{"compound": "La4PtSeS2", "space_group": "Imma, #74", "method": "r2SCAN", "near-Fermi-level density of states (DOS, window half-width ≈ 0.4 eV) [states/eV per atom]": 0.657}
{"compound": "Pd4Si", "system": "(101) film, about 9 Å thick, with Pt for the outermost Pd", "method": "HSE06", "near-Fermi-level density of states (DOS, window half-width ≈ 0.2 eV) [states/eV per atom]": 0.301}
{"compound": "Sc3Cu(100)", "space_group": "Pnma, #62", "system": "9.2 Å film", "method": "HISS", "calculated electronic band gap [eV]": 0.00}
{"compound": "Ti2Ta4Nb", "space_group": "P-1", "system": "(010) surface, 18.3 Å film", "method": "PET-MAD-S 1.6 (machine-learned potential)", "γ_surf [J/m2]": 2.55}
{"compound": "Hf4C2SiGe", "space_group": "P-6m2, #187", "method": "MACE-MPA-0 (machine-learned potential)", "G_VRH [GPa]": 95.40, "polycrystalline Young's modulus (Hill) [GPa]": 240.6, "elastic constant C11 [GPa]": 273.1, "elastic constant C12 [GPa]": 110.5, "elastic constant C13 [GPa]": 115.4, "elastic constant C33 [GPa]": 281.6}
{"compound": "Rh2Ga5", "space_group": "C2/c, #15", "method": "HISS", "near-Fermi-level density of states (DOS, window half-width ≈ 0.4 eV) [states/eV per atom]": 0.170}
{"compound": "KTbS2(11-20)", "space_group": "R-3m, #166", "system": "4.0 Å film", "method": "HISS", "largest single-site spin moment (m_max) [Bohr magnetons]": 5.977}
{"compound": "CaIrCoSi2(100)", "space_group": "I-4m2, #119", "system": "4.0 Å film", "method": "PBEsol", "WF [eV]": 4.25}
{"compound": "In5Ga3P5Sb3", "space_group": "P1", "system": "Cd substituting for Ga (site 2 of 3), 1 in 6", "method": "LDA", "remark": "doubtful: it includes the strain energy of another functional's geometry", "substitution energy [eV]": 0.91}
{"compound": "LiAg3Cl4(100)", "space_group": "I-42m, #121", "system": "5.8 Å film", "method": "HSE06", "calculated electronic band gap [eV]": 4.00}
{"compound": "BaIr2", "space_group": "P4_332, #212", "method": "HSE06", "near-Fermi-level density of states (DOS, window half-width ≈ 0.4 eV) [states/eV per atom]": 0.502}
{"compound": "La2Pt3Sn", "space_group": "P6_3/mmc, #194", "system": "neutral vacant Pt site (next to 3 Pt), 36-atom cell, from the pure elements", "method": "r2SCAN", "defect formation enthalpy ΔHf [eV]": 1.46}
{"compound": "YPS", "space_group": "Pnma, #62", "system": "substitutional Sr on the Y site (site 2 of 2), 1 in 16", "method": "r2SCAN", "lattice parameter a [angstrom]": 5.416, "b [angstrom]": 5.360, "unit-cell parameter c [angstrom]": 16.85, "⟨dNN⟩ (dopant site, 9-fold coordination) [angstrom]": 3.053, "volumetric strain based on volume per atom [%]": 1.814}
{"compound": "ZrVAt6", "space_group": "P-31m, #162", "system": "neutral Zr on the At site, 24-atom cell", "method": "CAM-B3LYP", "largest single-site spin moment (m_max) [Bohr magnetons]": 2.682}
{"compound": "Y2PdGe", "space_group": "P2_1/m, #11", "method": "r2SCAN+SOC", "calculated electronic band gap [eV]": 0.00}
{"compound": "YPdBi2(101)", "space_group": "P4/nmm, #129", "system": "8.2 Å film", "method": "r2SCAN", "mean nearest-neighbour distance [angstrom]": 2.875, "film thickness (nucleus to nucleus) [angstrom]": 8.074, "closest atom–atom distance [angstrom]": 2.708}